Calculated properties

r2SCAN+rVV10 gives AuSbTe [P3m1] a crystallographic density Dx of 9.79 g/cm3, an E_hull (compound itself excluded from the hull) of 35 meV per atom, a cohesive energy Ec of 3.12 eV/atom and a DOS at the Fermi level of 0.37 per eV per atom.

DFT (r2SCAN) gives W5IrC4 [P-6m2] a modulus of rigidity of 256 GPa and a modulus of elasticity of 628 GPa.

AMSET without the carriers' screening of phonons (r2SCAN's bands fitted to HSE06's, with spin-orbit coupling) gives Rb₂GaAlSn₄ [P2₁] (temperature: 900, bands: hse06, carriers: electrons, doping: 19) a fraction of electron scattering due to polar phonons in the pure crystal at 900 K of 81 %, a Fröhlich scattering rate for electrons in the pristine material at 900 K of 22.4 per ps and a S (AMSET, ne = 10¹⁹ cm⁻³, T = 900 K) of -370 μV K⁻¹.

r2SCAN+DMFT at 600 K with no U on the anions and a fixed double counting, paramagnetic, from the conductivity under 0.5 eV gives triiron nitride (Fe₃N) [C222₁] a plasma energy ħω_p from σ1(ω) below 0.5 eV in dynamical mean-field theory of 4.56 eV.

r2SCANh predicts that NdWBO₆ [P2₁] has a formation energy of -2.88 eV/atom.

r2SCAN+U predicts that NaAg₃Bi₂Ni₄V₆O₂₄ [C2/c] (temperature: 300) (remark: without scattering by spins) has a lattice thermal conductivity along the most conductive direction at 300 K (BTE, r2SCAN+U) of 1.17 W m⁻¹ K⁻¹, a directionally averaged isotopically pure lattice thermal conductivity κ_lat at 300 K from the Boltzmann transport equation with r²SCAN+U of 1.12 W m⁻¹ K⁻¹, a κph,a (300 K, r2SCAN+U BTE) of 1.11 W m⁻¹ K⁻¹, a lattice thermal conductivity along the b axis at 300 K (BTE, r2SCAN+U) of 1.10 W m⁻¹ K⁻¹ and a c-axis lattice thermal conductivity at 300 K from the Boltzmann transport equation with r2SCAN+U of 1.14 W m⁻¹ K⁻¹.

DFT (r2SCAN) predicts that Ba₈Hf₃Zr₅O₂₄ [R-3m] has a formation energy of -3.63 eV/atom.

rev-vdW-DF2 gives InZrS3 [P-3m1] a theoretical VBM–CBM gap of 0.79 eV.

G0W0@r2SCAN gives zinc-blende BP [F-43m] a theoretical Eg,dir − Eg (G0W0, no excitonic effects) of 2.37 eV.

r2SCAN+U predicts that Cu2Zn3(AsO4)3 [C2/c] has a V/N of 12.0 Å3/atom.

DFT (r2SCAN) predicts that tungsten aluminium boride MAB phase has a bulk modulus B of 245 GPa.

DFT (r2SCAN) predicts that Li₃NiS₈ [R-3] has a formation energy of -0.55 eV/atom.

DFT (r2SCAN) gives strontium chlorate (Sr(ClO₃)₂) [P2₁] a clamped-ion dielectric permittivity ε(∞) of 2.45, a lowest Γ-point optical vibrational wavenumber of 34 1/cm and a highest Γ-point phonon frequency including LO–TO splitting of 1059 1/cm.

r2SCAN, intrinsic part, bands filled at 300 K predicts that LaNb₄O₆ [P4/mmm] has a r2SCAN SHC of -66 ħ/e S/cm and a SHC for spin along the spin-current direction (r2SCAN) of 62 ħ/e S/cm.

DFT (r2SCAN) gives GeSi₃O₈ [P3₂21] a κph,a (300 K, r2SCAN BTE) of 3.25 W m⁻¹ K⁻¹, a κ_lat,b (300 K, BTE, r2SCAN) of 3.25 W m⁻¹ K⁻¹, a lattice thermal conductivity κL in the c direction at 300 K from the phonon BTE with the r2SCAN functional of 7.43 W m⁻¹ K⁻¹, a mean free path above which phonons carry half of the heat at 300 K (Boltzmann transport, r²SCAN) of 38.4 nm, an isotopically pure average lattice thermal conductivity at 300 K (r2SCAN, BTE) of 4.71 W m⁻¹ K⁻¹ and a fractional four-phonon contribution to the inverse lifetime of heat-carrying phonons at 300 K from Boltzmann transport theory at the r2SCAN level of 28.8 %.

DFT (r2SCAN) gives SrFe4O7 [P-31c] a modulus of rigidity of 52 GPa and a modulus of elasticity of 137 GPa.

DFT (r2SCAN) predicts that orthorhombic calcium metagermanate perovskite has a total magnetic moment per atom of 0.00 μB/atom.

DFT (r2SCAN) predicts that Cu₆Cr₃RhMo₄O₂₄ [P1] has a V/N of 11.0 Å3/atom.

DFT (r2SCAN) gives HfTi₂TaN₄ [P6₃/mmc] a crystallographic density Dx of 10.30 g/cm3, an E_hull (compound itself excluded from the hull) of 68 meV per atom, a cohesive energy Ec of 7.08 eV/atom and a DOS at the Fermi level of 0.46 per eV per atom.

hybrid DFT (HSE06) predicts that Mg₃GeTe [P3m1] has a HSE06 minimum same-k energy spacing from the lowest conduction band to the next near the conduction band minimum (up to 5 eV) of 0.77 eV.

DFT (r2SCAN) predicts that CaCoO₃ [Pnma] has a V/N of 10.0 Å3/atom.

DFT (r2SCAN) gives SrDyAlO4 [I4mm] a modulus of rigidity of 107 GPa and a modulus of elasticity of 265 GPa.

DFT (PBEsol) predicts that LaTiN2 [Pnma] has a formation energy of -1.62 eV/atom.

r2SCAN+rVV10 predicts that Ca₂BiMnSe₄ [P4/mmm] has a bulk modulus B of 58 GPa.